Formula, Space group, System, experimental value, Method, Remark, Result
orthorhombic Na₂FeC₅N₆H₄O₃, #58, biaxially strained by -3% in the (001) plane, -, PBEsol, doubtful, longest distance from Na to its first shell of neighbours 2.489 Å
cubic LiBa₄Nb₃O₁₂, #229, -, -, PBEsol, -, electron effective mass 0.79 m_e
Ag2HgGeS4, I-42m, -, -, r²SCANh, -, calculated smallest direct gap 1.174 eV
OsPt4Ni3, I4/mmm, -, -, BEEF-vdW, -, density of states within about 0.2 eV of the Fermi level 1.592 states/eV per atom; spin polarisation near the Fermi level -36.71 %; largest spin moment on one atom 0.651 μB
cubic xenon, #225, -, "Xe (solid, Fm-3m): band gap = 9.3 eV (55 K)", mBEEF, -, calculated band gap 6.96 eV
rhombohedral PbSi₈C, #160, -, -, PET-OMat-S (machine-learned potential), -, shear modulus (Hill average) 26.39 GPa; Young's modulus (Hill average) 70.85 GPa; elastic constant C11 112.1 GPa; elastic constant C12 49.36 GPa; elastic constant C13 62.63 GPa; elastic constant C33 100.8 GPa
CdCr2Te4, Fd-3m, -, -, MACE-MPA-0 (machine-learned potential), -, bulk modulus 51 GPa
cubic Ba₂PbTiO₆, #225, biaxially strained by +3% in the (001) plane, -, PET-OMAD-S (machine-learned potential), -, volume 14.6 Å³/atom
rhombohedral TaV₂MoO₆, #146, -, -, r2SCAN, -, density of states within about 0.2 eV of the Fermi level 0.408 states/eV per atom; spin polarisation near the Fermi level -11.72 %; largest spin moment on one atom 1.845 μB
PrAgAl3, I4mm, -0.75% biaxial strain in the (100) plane, -, r2SCAN, -, "density of states within about 0.2 eV of the Fermi level 0.822 states/eV per atom; spin polarisation near the Fermi level 60.05 %; largest spin moment on one atom 2.067 μB; energy relative to the unstrained cell -5.697 meV/atom; mean in-plane stress, positive in tension -1.448 GPa"
tetragonal B₅PN₂Sb₂, #119, -, -, PBEsol, -, formation energy 0.33 eV/atom
monoclinic YScNb₃C₄, #8, biaxially strained by -2.4% in the (001) plane, -, HSE06, -, calculated band gap 0.00 eV